Computed values

non-crystalline HfO2 carrying 6.7 OH per nm² of surface, surface Hf atom (bonded to 6 O, and to N of the adsorbate; 3.3 Å below the adsorbate-free surface's top heavy atom) beside intact adsorbed 1,2,4-triazole, surface coverage 0.84 nm⁻² / HSE06 ΔSCF on r2SCAN+rVV10 geometries (remark: its lab check passed, but had no case like this; one small patch, and a learned potential made the glass; less sure for a transition metal in a compound) / core-level Hf 4f7/2 binding-energy shift (relative to the substrate's own line) 0.31 eV
SiO2(101) (α-cristobalite, single SiOH: 4.9 nm⁻²), Hf atom (in C6H20HfN3O3Sn; bonded to 2 O and 3 N) of the adsorbed product of the step Sn-O-H* + Hf(NMe2)4 → Sn-O-Hf(NMe2)3* + HNMe2 (earlier: SnCl4 binds at O-H and loses Cl as HCl, then H2O replaces the grafted group's Cl with OH, releasing HCl (three times)), surface coverage 0.61 nm⁻² / PBEsol ΔSCF on r2SCAN+rVV10 geometries (remark: not checked against measurements; the product may have lower forms; less sure for a transition metal in a compound) / core-level Hf 4f7/2 binding-energy shift (relative to Hf bonded to 4 N in gaseous Hf(NMe2)4) 1.33 eV